Computed values

| formula | symmetry | case | expt. | theory | result |
|---|---|---|---|---|---|
| tetragonal Co3Ir2Si5 | P4/mmm, No. 123 | - | - | r2SCAN | density 10.07 g/cm³; mean distance to the nearest neighbour 2.453 Å; lattice constant a 2.765 Å; lattice constant c 15.14 Å; mean distance from the Ir site to its 8 nearest neighbours 2.585 Å |
| Y3Co7Pd2 | R-3m | - | - | PBEsol | density 8.391 g/cm³; mean distance to the nearest neighbour 2.575 Å; lattice constant a 4.945 Å; lattice constant c 25.01 Å; mean distance from the Pd site to its 6 nearest neighbours 2.578 Å |
| trigonal At2Mg | P-3m1, No. 164 | - | - | HSE06+D3 | density 6.456 g/cm³; mean distance to the nearest neighbour 3.014 Å; lattice constant a 4.267 Å; lattice constant c 7.245 Å; mean distance from the Mg site to its 6 nearest neighbours 3.014 Å |
| orthorhombic Fe3Re13 | Amm2, No. 38 | - | - | PBEsol | density 19.39 g/cm³; mean distance to the nearest neighbour 2.630 Å; lattice constant a 7.618 Å; lattice constant b 7.618 Å; lattice constant c 7.641 Å; mean distance from the Re site to its 12 nearest neighbours 2.703 Å |
| Mg2Sc6O | Fm-3m | -1.2% biaxial strain in the (001) plane | - | r2SCAN | density 2.989 g/cm³; mean distance to the nearest neighbour 2.434 Å; shortest distance from Mg to its first shell of neighbours 3.178 Å; longest distance from Mg to its first shell of neighbours 3.215 Å; strain normal to the (001) plane 1.107 % |
| orthorhombic BiGaLaP | C222_1, No. 20 | - | - | r2SCAN | density 7.209 g/cm³; mean distance to the nearest neighbour 2.811 Å; lattice constant a 4.258 Å; lattice constant b 22.70 Å; lattice constant c 4.275 Å; mean distance from the P site to its 2 nearest neighbours 2.517 Å |
| orthorhombic FeIr3Ni2 | Cmmm, No. 65 | - | - | r2SCAN | density 16.34 g/cm³; mean distance to the nearest neighbour 2.584 Å; lattice constant a 3.795 Å; lattice constant b 11.30 Å; lattice constant c 3.553 Å; mean distance from the Ir site to its 12 nearest neighbours 2.621 Å |
| tetragonal AlBaInPo4 | P4_222, No. 93 | - | - | r2SCAN | density 6.641 g/cm³; mean distance to the nearest neighbour 2.952 Å; lattice constant a 8.870 Å; lattice constant c 7.087 Å |
| rhombohedral Au3Sn4 | R-3m, No. 166 | - | - | PBEsol | density 10.78 g/cm³; mean distance to the nearest neighbour 2.802 Å; lattice constant a 4.365 Å; lattice constant c 29.85 Å; mean distance from the Au site to its 8 nearest neighbours 3.032 Å |
| tetragonal CeIn3Lu2 | P4/mmm, No. 123 | - | - | PBEsol | density 9.450 g/cm³; mean distance to the nearest neighbour 3.205 Å; lattice constant a 3.329 Å; lattice constant c 13.23 Å; mean distance from the Lu site to its 12 nearest neighbours 3.233 Å |
| rhombohedral AlBa2Sn | R3m, No. 160 | - | - | r2SCAN | density 3.986 g/cm³; mean distance to the nearest neighbour 3.108 Å; lattice constant a 4.629 Å; lattice constant c 28.31 Å; mean distance from the Sn site to its 3 nearest neighbours 2.775 Å |
| hexagonal AlSnTi4 | P-6m2, No. 187 | - | - | r2SCAN | density 5.373 g/cm³; mean distance to the nearest neighbour 2.696 Å; lattice constant a 4.642 Å; lattice constant c 5.585 Å; mean distance from the Al site to its 11 nearest neighbours 2.879 Å |
| rhombohedral Mg6S3Se2Te | R3m, No. 160 | - | - | r2SCAN | density 2.871 g/cm³; mean distance to the nearest neighbour 2.503 Å; lattice constant a 4.159 Å; lattice constant c 61.13 Å; mean distance from the Mg site to its 4 nearest neighbours 2.551 Å |
| TiV2AlC2 | P63/mmc | - | - | r2SCAN | density 4.906 g/cm³; mean distance to the nearest neighbour 2.149 Å; lattice constant a 2.948 Å; lattice constant c 18.05 Å; mean distance from the V site to its 3 nearest neighbours 2.002 Å |
| BaCd2 | Imma | - | - | r2SCAN | density 6.295 g/cm³; mean distance to the nearest neighbour 3.201 Å; lattice constant a 5.284 Å; lattice constant b 8.450 Å; lattice constant c 8.559 Å; mean distance from the Cd site to its 4 nearest neighbours 3.044 Å |
| orthorhombic AlCuSTe | Pmm2, No. 25 | - | - | r2SCAN | density 4.620 g/cm³; mean distance to the nearest neighbour 2.383 Å |
| hexagonal CuNaSe | P6_3/mmc, No. 194 | - | - | PBEsol | density 4.627 g/cm³; mean distance to the nearest neighbour 2.614 Å; lattice constant a 4.082 Å; lattice constant c 8.232 Å; mean distance from the Na site to its 12 nearest neighbours 3.129 Å |
| Rb2BaPb2Te4 | C2/m | - | - | PBEsol | density 5.673 g/cm³; mean distance to the nearest neighbour 3.178 Å; lattice constant a 19.32 Å; lattice constant b 4.567 Å; lattice constant c 9.276 Å; β of the conventional cell 118.1 ° |
| trigonal CaO8STeZn | P3m1, No. 156 | - | - | r2SCAN | density 3.876 g/cm³; mean distance to the nearest neighbour 1.739 Å; lattice constant a 5.450 Å; lattice constant c 6.547 Å; mean distance from the Zn site to its 6 nearest neighbours 2.085 Å |
| tetragonal Cu2InLiSe4Ti | P-42m, No. 111 | - | - | HSE06 | density 4.345 g/cm³; mean distance to the nearest neighbour 2.512 Å; lattice constant a 5.941 Å; lattice constant c 6.633 Å; mean distance from the Li site to its 4 nearest neighbours 2.741 Å |
| cubic barium plumbate | Pm-3m, No. 221 | - | density 8.3 g/cm³ (perovskite), a = 4.273 Å (cubic perovskite) | r2SCAN | density 8.208 g/cm³; mean distance to the nearest neighbour 2.327 Å; lattice constant a 4.298 Å; mean distance from the Pb site to its 6 nearest neighbours 2.149 Å |
| cubic InN2Zr | Fd-3m, No. 227 | - | - | r2SCAN | density 7.761 g/cm³; mean distance to the nearest neighbour 2.319 Å; lattice constant a 9.288 Å |
| rhombohedral CsH6Ta | R-3, No. 148 | - | - | PBEsol | density 2.466 g/cm³; mean distance to the nearest neighbour 1.990 Å; mean distance from the H site to its first shell of neighbours 1.860 Å |
| monoclinic CaO7V2Zn | C2, No. 5 | - | - | HSE06 | density 3.629 g/cm³; mean distance to the nearest neighbour 1.776 Å; lattice constant a 6.977 Å; lattice constant b 8.805 Å; lattice constant c 4.858 Å; β of the conventional cell 101.7 ° |